First-principles data

According to r²SCAN, RbMnBeAs2 (space group I-4m2) has an energy of formation of -0.49 eV/atom. At the r²SCAN+U level, Cs3AcNp2O9 (space group P-3m1) shows an energy of formation of -2.85 eV/atom. According to r²SCAN+rVV10, NiSr3As2 (space group Pnma, #62) has an energy of formation of -1.01 eV/atom. At the r²SCAN level, GaAg2Sr5 (space group I4/mcm, #140) shows an energy of formation of -0.27 eV/atom. According to r²SCAN+rVV10, IrLa6Cl11 (space group C2/m, #12) has an energy of formation of -2.51 eV/atom. At the r²SCAN+rVV10 level, CaGeI4 (space group C2/m, #12) shows an energy of formation of -1.07 eV/atom. At the r²SCAN+rVV10 level, NpRhRbSe3 (space group P2_1/m, #11) shows an energy of formation of -1.24 eV/atom. According to r²SCAN, Cr2MnC (space group Cmcm) has an energy of formation of 0.06 eV/atom. According to r²SCAN, Mo3K2O10 (space group C2/c, #15) has an energy of formation of -2.21 eV/atom. At the r²SCAN+U level, SnFeSr2O6 (space group Fm-3m, #225) shows an energy of formation of -2.34 eV/atom. According to r²SCAN, Sc2C (space group P-31m, #162) has an energy of formation of -0.47 eV/atom. According to r²SCAN, Ti3RhTe6 (space group R-3, #148) has an energy of formation of -0.75 eV/atom. According to r²SCAN, Cr3W4 (space group P6/mmm, #191) has an energy of formation of 0.21 eV/atom. According to r²SCAN, ScRuAs (space group Ima2) has an energy of formation of -1.07 eV/atom. At the r²SCAN level, Ga2InSr2 (space group P4/mbm, #127) shows an energy of formation of -0.45 eV/atom. At the r²SCAN level, PdIrTa (space group Cmcm, #63) shows an energy of formation of -0.58 eV/atom. According to r²SCAN+rVV10, LaRhBr (space group R-3m) has an energy of formation of -1.41 eV/atom. According to r²SCAN+rVV10, C12H12N4 (space group C2/c, #15) has an energy of formation of 0.00 eV/atom. At the r²SCAN level, Zn7Ni4La3 (space group C2/m, #12) shows an energy of formation of -0.32 eV/atom. At the r²SCAN+rVV10 level, Ru2Re(NH3)10Cl10 (space group C2/m) shows an energy of formation of -0.63 eV/atom. At the r²SCAN level, Be17Ta2 (space group R-3m, #166) shows an energy of formation of -0.20 eV/atom. At the r²SCAN+U level, U3O7S (space group Pm, #6) shows an energy of formation of -3.06 eV/atom. At the r²SCAN+rVV10 level, OsO2F3 (space group Pc, #7) shows an energy of formation of -1.55 eV/atom. At the r²SCAN+rVV10 level, ScKGeS4 (space group P2_1/m, #11) shows an energy of formation of -1.33 eV/atom. At the r²SCAN+rVV10 level, C8H4ClNO2 (space group Pna2_1, #33) shows an energy of formation of -0.23 eV/atom. According to r²SCAN, spinel MgTi2S4 (space group Fd-3m) has an energy of formation of -1.58 eV/atom. At the r²SCAN level, Ni2LaSi2 (space group P4/nmm, #129) shows an energy of formation of -0.78 eV/atom. According to r²SCAN+rVV10, NaAt (space group Fm-3m) has an energy of formation of -1.26 eV/atom. According to r²SCAN+rVV10, AlGaCs2Se4 (space group C2, #5) has an energy of formation of -1.27 eV/atom. According to r²SCAN, Al2Ir2NiVTi2 (space group P-4m2, #115) has an energy of formation of -0.88 eV/atom. According to r²SCAN, AlAu6Cu (space group Cmmm, #65) has an energy of formation of -0.10 eV/atom. According to r²SCAN, VRh4Zn2Ga (space group P4/mmm) has an energy of formation of -0.61 eV/atom.